Calculated properties

When a Mg dopant on an In site (MgIn) in bixbyite indium oxide (Ia3̄, #206) (charge +1, spin 1, on the In site with 6 O at a mean 2.19 Å, about C1 symmetry, nucleus: In with 5 O at 2.08 to 2.20 Å, 2.53 Å from the atom with the most spin) is calculated with r2SCAN on HSE06 geometries (remark: a lower, rearranged state exists; the isotropic part lacks core polarization), the isotropic part of the ¹¹⁵In hyperfine interaction is -125 MHz and the axial component of the ¹¹⁵In hyperfine tensor, (A∥ − a_iso)/2 is 1.06 MHz.